Calculated properties

At the AM05+SOC level, In (Im-3m) shows a mean density of states in a window of roughly ±0.2 eV centred on EF of 0.463 states/eV per atom and an average band velocity magnitude at EF of 15.04 10⁵ m/s.
According to PBE, Ca2TiMoO6 (P4/mmm) has a mean density of states in a window of roughly ±0.2 eV centred on EF of 0.254 states/eV per atom.
According to PBE, LiScTaS4 (P2/m) has a mean density of states in a window of roughly ±0.2 eV centred on EF of 0.278 states/eV per atom.
At the PBEsol level, NbMoN2 (P-6m2) shows a mean density of states in a window of roughly ±0.2 eV centred on EF of 0.403 states/eV per atom.
According to LDA, Sn2AsI (Pmc21) (-2.4% uniaxial strain along [001], other dimensions held) has a mean density of states in a window of roughly ±0.2 eV centred on EF of 0.224 states/eV per atom.
According to revPBE, RuNiPt2 (P4/mmm) (on the lattice of RuNiCu2) has a mean density of states in a window of roughly ±0.2 eV centred on EF of 1.183 states/eV per atom, an average band velocity magnitude at EF of 3.707 10⁵ m/s and a largest local spin magnetic moment μ_spin of 0.000 Bohr magnetons.
According to PBE, cubic SrMoO3 (Pm-3m) has a mean density of states in a window of roughly ±0.2 eV centred on EF of 0.356 states/eV per atom.
At the r²SCAN level, Ag2Cu3InSn2 (Pm) shows a mean density of states in a window of roughly ±0.2 eV centred on EF of 0.326 states/eV per atom.